At the transition-state theory on HSE06-D3(BJ)//r2SCAN+rVV10 level, the reaction Si2Cl6(g) → SiCl3* + SiCl3* (dissociative adsorption) at the two atoms of one dimer (bare Ge and bare Ge) on Ge(001)-(2×1):H surface, apart from the reacting sites (surface supercell of 2.56 nm²) (remark: r2SCAN+rVV10 missed its lab check on barriers; a higher saddle may lie on the way; a lower path may exist; other bonds change too) shows a log rate (base 10, s⁻¹ per free site) with the gas at 1 Torr as the initial state, at 300 °C of -1.4, a log rate (base 10, s⁻¹ per free site) with the gas at 1 Torr as the initial state, at 400 °C of -1.2 and a log rate (base 10, s⁻¹ per free site) with the gas at 1 Torr as the initial state, at 500 °C of -1.0.
According to transition-state theory on rev-vdW-DF2//r2SCAN+rVV10, the reaction Si-H* + WCl5 → Si-WCl4* + HCl (ligand exchange on a hydrogen-ended surface) on H:Si(100)-2×1 with both atoms of every dimer singly terminated (simulation cell of area 1.18 nm²) (remark: not checked against measurements) has a lg(r/s⁻¹) per vacant site for reaction from the gas phase at 100 °C and 1 Torr of -2.3, a lg(r/s⁻¹) per vacant site for reaction from the gas phase at 200 °C and 1 Torr of -1.8, a lg(r/s⁻¹) per vacant site for reaction from the gas phase at 300 °C and 1 Torr of -1.4, a lg(r/s⁻¹) per vacant site for reaction from the gas phase at 400 °C and 1 Torr of -1.2, a log10 of the rate constant (s⁻¹) for reaction from the adsorbed state at 100 °C of 0.6 and a log10 of the rate constant (s⁻¹) for reaction from the adsorbed state at 200 °C of 3.2.
According to transition-state theory on r2SCAN+rVV10, the reaction Ga-O-H* + TiCl4 → Ga-O-TiCl3* + HCl (next cycle's ligand exchange; following O-H* + GaMe3 → O-GaMe2* + CH4 and then O-GaMe2* + H2O → O-GaMe(OH)* + CH4 and then O-GaMe(OH)* + H2O → O-Ga(OH)2* + CH4; the grafted Ga is bonded to one O and one OH of the surface) on α-cristobalite SiO2(101) with 4.9 single silanols per nm² (1.63 nm² cell) (remark: this method missed its lab check on barriers; the starting surface has a lower form) has a lg(r/s⁻¹) per vacant site for reaction from the gas phase at 400 °C and 1 Torr of 4.2, a log10 of the rate constant (s⁻¹) for reaction from the adsorbed state at 100 °C of 5.0, a log10 of the rate constant (s⁻¹) for reaction from the adsorbed state at 200 °C of 6.8, a log10 of the rate constant (s⁻¹) for reaction from the adsorbed state at 300 °C of 8.0 and a log10 of the rate constant (s⁻¹) for reaction from the adsorbed state at 400 °C of 8.8.